| Formula | Space group | Theory | V/N [Å³ per atom] |
|---|---|---|---|
| BiY2 | I4/mmm | r²SCAN+rVV10 | 29.3 |